[r²SCAN] amorphous InGaZnO4 with a low mass density of 4.75 g cm⁻³, O atom (bonded to 1 In, 1 Ga and 1 Zn; 3.36 Å from the defect) at an O vacancy holding one H (charge -1; as H on metal; the missing O was bonded to 2 In, 1 Ga and 1 Zn; nearest metals Ga at 1.7 Å, Zn at 2.6 Å, In at 2.6 Å, In at 3.0 Å and Zn at 3.4 Å) (remark: such values missed their lab check; a learned potential made the glass; it may ionize in a larger cell; metals trap two of the electrons, and in HSE06 such forms are almost never as stable as charge +1; includes a lasting rearrangement of the glass): C_Q (e²qQ/h) of ¹⁷O = 5.60 MHz, electric field gradient asymmetry parameter = 0.16